Simulation summary

Within PBE, Nb6PbSi (Pm-3, #200) (remark: doubtful: it includes the strain energy of another functional's geometry) is found to have a mixing enthalpy with respect to Pm-3n Nb3Si and Pm-3n Nb3Pb of 33.38 meV per atom.